Simulation summary

MnSe (space group Fm-3m), (001) surface, 10.5 Å film by PBE (remark: not the ground state) → workfunction 4.0 eV
tantalum disulfide (TaS₂), substitutional Nb impurity at the Ta site in a sheet, biaxial ε∥ = +4%, doping level 1 in 12 by HSE06 (remark: doubtful: this k-mesh is coarse for a metal) → workfunction 6.1 eV